First-principles data

HSE06 on r2SCAN geometries predicts that an In atom (bonded to 6 O at 2.12 to 2.46 Å) in amorphous InGaZnO4 quenched at 270 K/ps (defect-free, quenched sample 6) (remark: such values missed their lab check, which had only other elements; a learned potential made the glass) has a quadrupole coupling C_Q of ¹¹⁵In of 238 MHz.
HSE06 on r2SCAN geometries predicts that an In atom (bonded to 6 O at 2.11 to 2.28 Å) in amorphous In-Ga-Zn oxide (In:Ga:Zn = 10:1:1) (defect-free, quenched sample 3) (remark: such values missed their lab check, which had only other elements; a learned potential made the glass) has a quadrupole coupling C_Q of ¹¹⁵In of 72 MHz.
HSE06 on r2SCAN geometries predicts that an In atom (bonded to 6 O; 3.99 Å from the defect) at an O vacancy holding two H (charge +2; as one H on metal and a hydroxyl; the missing O was bonded to 2 In and 2 Zn; nearest metals Zn at 2.0 Å, In at 2.1 Å, In at 2.6 Å, Zn at 3.0 Å and Zn at 3.0 Å) in amorphous In-Zn mixed oxide with a molar In-to-Zn ratio of 1:2 (remark: such values missed their lab check, which had only other elements; a learned potential made the glass) has a quadrupole coupling C_Q of ¹¹⁵In of -179 MHz.
r2SCAN predicts that an In atom (bonded to 6 O at 2.10 to 2.30 Å) in amorphous In2O3 (defect-free, quenched sample 3) (remark: such values missed their lab check, which had only other elements; a learned potential made the glass) has a quadrupole coupling C_Q of ¹¹⁵In of -212 MHz and a field-gradient asymmetry η of 0.45.
r2SCAN with semicore states gives an In atom (bonded to 5 O at 2.04 to 2.31 Å) in non-crystalline In–Ga–Zn oxide with [In]:[Ga]:[Zn] = 4:2:3 (defect-free, quenched sample 4) (remark: such values missed their lab check, which had only other elements; a learned potential made the glass) a quadrupole coupling C_Q of ¹¹⁵In of -251 MHz.
HSE06 on r2SCAN geometries predicts that an In atom (bonded to 6 O at 2.06 to 2.21 Å) in non-crystalline In–Ga–Zn oxide with [In]:[Ga]:[Zn] = 2:1:1 (defect-free, quenched sample 4) (remark: such values missed their lab check, which had only other elements; a learned potential made the glass) has a quadrupole coupling C_Q of ¹¹⁵In of -161 MHz.